formula & system & method & remark & thermodynamic charge-state transition energy (0/-1) measured from the valence band top of amorphous Si3N4 [eV] \\
\hline
Si dangling bond (backed by two N and one O) with P in place of the Si near the interface of SiO2 on Si3N4 & a-Si3N4 side of interface 2, d = 0.7 Å & DFT-HSE06 & one site in one model; this method missed its lab check & 2.70 \\